Computed values

| crystal | theory | E$_v$(film) - E$_v$(substrate) [eV] | E$_c$(film) - E$_c$(substrate) [eV] |
|---|---|---|---|
| KBr(100) (Fm$\bar{3}$m)/BaS(100) (Fm$\bar{3}$m) | r2SCAN+rVV10 with HSE06 band edges | -1.42 | 1.03 |
| KMgF$_3$(100) (Pm$\bar{3}$m)/Bi$_2$TeO$_6$(010) (Cmce) | r2SCAN+rVV10 with HSE06 band edges | -2.15 | 4.68 |